Task: estimate the r2SCAN result for the (01-18) surface of CuPt-ordered InGaP2 (R3m) (ending in P over InGaP and, on the other side, ending in InGaP over P).
Answer: mean surface excess energy per unit area 0.74 J/m2 and isotropic part of the mean tensile surface stress 0.5 N/m

Task: estimate the HSE06 result for the (001) surface of CsC2O2 (C2/m) (ending in Cs over 2 O, from the bulk band edges).
Answer: electron affinity (EA) 0.45 eV

Q: What does r2SCAN+rVV10 give for rhombohedral MgCdSeS (10-14) (R3m) (outermost layer Cd, subsurface Se, from the bulk band edges)?
A: The E_vac − E_VBM is 5.57 eV.

Task: estimate the r2SCAN result for tetragonal Mn2Au (1 1 0) (I4/mmm) (outermost layer Mn2Au, subsurface Mn2Au).
Answer: magnetization integrated within the sphere around each topmost Mn atom 4.15 μB

Task: estimate the r2SCAN result for the (010) surface of Ti4NiC2 (Cmcm) (ending in half a plane of Ti over Ti).
Answer: specific surface energy 2.87 J/m2

Task: estimate the HSE06 result for gallium on the arsenic site in zinc-blende gallium(III) arsenide (remark: another spin is within 0.1 eV).
Answer: total magnetization for charge state q = +1 3 μB and total magnetization for charge state q = 0 0 μB

Task: estimate the r2SCAN+rVV10 result for tetragonal Ca2Sb (1 0 3) (I4/mmm) (outermost layer half a plane of Ca, subsurface Ca and Sb).
Answer: specific surface energy 0.88 J/m2

Q: What does HSE06 give for Lu(OH)2Br (P21/m)?
A: The theoretical monolayer band gap is 4.63 eV.

Q: What does r2SCAN+rVV10 give for monoclinic NaYBr4 (P2/m)?
A: The monolayer thickness excluding van der Waals radii is 3.21 Å, the interlayer spacing in the crystal is 6.26 Å and the d_min (interlayer, atom to atom) is 3.85 Å.

Q: What does r2SCAN with HSE06 band edges give for a nickel-for-indium substitution in orthorhombic AIS (remark: further charges may be stable)?
A: The acceptor ionization energy (0/1-) is 0.95 eV and the transition level ε(0/1-) measured down from the CBM is 0.66 eV.

Task: estimate the r2SCAN with HSE06 band edges result for a lithium vacancy in rhombohedral Li2TaNbO6 (R3) (site 3a at 0 0 0, in the growth that favours it most).
Answer: formation energy in the +2 charge state with the Fermi level at the valence band maximum 0.32 eV and formation energy in the -1 charge state with the Fermi level at the valence band maximum 3.15 eV

Task: estimate the HSE06 result for monoclinic CaCuP2O7 (0 0 1) (P2_1/c) (outermost layer O, subsurface Ca, from the bulk band edges).
Answer: electron affinity (EA) 4.01 eV

Task: estimate the r2SCAN+rVV10 result for monoclinic Ba6AuN2 (C2/m).
Answer: atomic volume 38.8 Å³/atom

Q: What does r2SCAN give for a disordered solid solution of Ta1.5Nb0.5O5 (C2/c)?
A: The E_mix is 0.7 meV per atom, the regular-solution coefficient of the mixing energy is 0.013 eV per shared site, the calculated density is 7.87 g/cm^3 and the excess volume relative to Vegard's law is 0.0 %.

Q: What does r2SCAN+rVV10 with HSE06 band edges give for F on Se's site in rock-salt CaSe (Fm-3m)?
A: The transition level ε(1+/0) measured from the VBM is 2.71 eV and the donor ionization energy (1+/0) is 0.25 eV.

Q: What does r2SCAN give for tetragonal Ba2Cu3O4Cl2 (0 0 1) (I4/mmm) (outermost layer half a plane of Cl, subsurface Ba)?
A: The Δz of surface Cl (positive away from the slab center) is -0.36 Å.